{"formula": "Sc2Zr4Ge3C3", "sg": "C2/c, No. 15", "xc": "r²SCAN", "mean Bader charge (Sc) [e]": 1.62, "mean Bader charge (Zr) [e]": 1.72, "mean Bader charge (Ge) [e]": -1.18, "mean Bader charge (C) [e]": -2.19}
{"formula": "USnSe3", "sg": "P21/m, No. 11", "xc": "r2SCAN+rVV10", "mean Bader charge (U) [e]": 1.94, "mean Bader charge (Sn) [e]": 0.94, "mean Bader charge (Se) [e]": -0.96}
{"formula": "KIO4", "sg": "I41/a", "xc": "r²SCAN", "mean Bader charge (K) [e]": 0.90, "mean Bader charge (I) [e]": 3.40, "mean Bader charge (O) [e]": -1.08}
{"formula": "La4Bi2N2S", "sg": "C2/m, No. 12", "xc": "r2SCAN+rVV10", "mean Bader charge (La) [e]": 1.74, "mean Bader charge (Bi) [e]": -1.12, "mean Bader charge (N) [e]": -1.67, "mean Bader charge (S) [e]": -1.37}
{"formula": "C4H4N6S2", "sg": "C2/c", "xc": "r2SCAN+rVV10", "mean Bader charge (C) [e]": 0.99, "mean Bader charge (H) [e]": 0.35, "mean Bader charge (N) [e]": -0.95, "mean Bader charge (S) [e]": 0.15}
{"formula": "LaScPd6", "sg": "P4/mmm, No. 123", "xc": "r²SCAN", "mean Bader charge (La) [e]": 1.45, "mean Bader charge (Sc) [e]": 1.67, "mean Bader charge (Pd) [e]": -0.52}
{"formula": "InCrBr3", "sg": "P21/c, No. 14", "xc": "r2SCAN+U+rVV10", "mean Bader charge (In) [e]": 0.75, "mean Bader charge (Cr) [e]": 1.27, "mean Bader charge (Br) [e]": -0.67}
{"formula": "CeNiP", "sg": "P63/mmc, No. 194", "xc": "r²SCAN", "mean Bader charge (Ce) [e]": 1.54, "mean Bader charge (Ni) [e]": -0.38, "mean Bader charge (P) [e]": -1.17}
{"formula": "La2CuGaAl6", "sg": "P4mm, No. 99", "xc": "r²SCAN", "mean Bader charge (La) [e]": 1.36, "mean Bader charge (Cu) [e]": -2.07, "mean Bader charge (Ga) [e]": -2.07, "mean Bader charge (Al) [e]": 0.24}
{"formula": "Na6Ca3P4S16", "sg": "R3m, No. 160", "xc": "r²SCAN", "mean Bader charge (Na) [e]": 0.87, "mean Bader charge (Ca) [e]": 1.56, "mean Bader charge (P) [e]": 1.51, "mean Bader charge (S) [e]": -1.00}
{"formula": "La2MgZn3", "sg": "P-3m1, No. 164", "xc": "r²SCAN", "mean Bader charge (La) [e]": 1.16, "mean Bader charge (Mg) [e]": 1.37, "mean Bader charge (Zn) [e]": -1.23}
{"formula": "YNi9Zn2", "sg": "R-3m, No. 166", "xc": "r²SCAN", "mean Bader charge (Y) [e]": 1.72, "mean Bader charge (Ni) [e]": -0.28, "mean Bader charge (Zn) [e]": 0.39}
{"formula": "Y4Bi2S9", "sg": "P-3c1, No. 165", "xc": "r2SCAN+rVV10", "mean Bader charge (Y) [e]": 2.05, "mean Bader charge (Bi) [e]": 1.45, "mean Bader charge (S) [e]": -1.23}
{"formula": "Ca3Ag2InAl6", "sg": "R-3m, No. 166", "xc": "r²SCAN", "mean Bader charge (Ca) [e]": 1.32, "mean Bader charge (Ag) [e]": -1.45, "mean Bader charge (In) [e]": -1.13, "mean Bader charge (Al) [e]": 0.01}
{"formula": "YMgPt2Ga2", "sg": "P-3m1, No. 164", "xc": "r²SCAN", "mean Bader charge (Y) [e]": 1.83, "mean Bader charge (Mg) [e]": 1.62, "mean Bader charge (Pt) [e]": -1.85, "mean Bader charge (Ga) [e]": 0.13}
{"formula": "CaPdAl", "sg": "P-62m, No. 189", "xc": "r²SCAN", "mean Bader charge (Ca) [e]": 1.34, "mean Bader charge (Pd) [e]": -2.12, "mean Bader charge (Al) [e]": 0.78}
{"formula": "CsLi2(OH)3", "sg": "P21/m", "xc": "r²SCAN", "mean Bader charge (Cs) [e]": 0.84, "mean Bader charge (Li) [e]": 0.89, "mean Bader charge (O) [e]": -1.40, "mean Bader charge (H) [e]": 0.52}
{"formula": "HfPdPtIn", "sg": "F-43m, No. 216", "xc": "r²SCAN", "mean Bader charge (Hf) [e]": 1.84, "mean Bader charge (Pd) [e]": -0.84, "mean Bader charge (Pt) [e]": -1.52, "mean Bader charge (In) [e]": 0.53}
{"formula": "K2CeNpN4", "sg": "P2/m, No. 10", "xc": "r²SCAN", "mean Bader charge (K) [e]": 0.77, "mean Bader charge (Ce) [e]": 2.01, "mean Bader charge (Np) [e]": 2.29, "mean Bader charge (N) [e]": -1.46}
{"formula": "CaRh4Si2", "sg": "P42/mnm, No. 136", "xc": "r²SCAN", "mean Bader charge (Ca) [e]": 1.40, "mean Bader charge (Rh) [e]": -0.60, "mean Bader charge (Si) [e]": 0.51}
{"formula": "wurtzite InP", "xc": "r2SCAN+rVV10", "mean Bader charge (In) [e]": 0.97, "mean Bader charge (P) [e]": -0.97}
{"formula": "WPt", "sg": "Pmma", "xc": "r²SCAN", "mean Bader charge (W) [e]": 0.86, "mean Bader charge (Pt) [e]": -0.86}
{"formula": "Pa2Ru6P", "sg": "Fm-3m, No. 225", "xc": "r²SCAN", "mean Bader charge (Pa) [e]": 1.60, "mean Bader charge (Ru) [e]": -0.51, "mean Bader charge (P) [e]": -0.17}
{"formula": "MgRh6Zn", "sg": "C2/m, No. 12", "xc": "r²SCAN", "mean Bader charge (Mg) [e]": 1.61, "mean Bader charge (Rh) [e]": -0.35, "mean Bader charge (Zn) [e]": 0.50}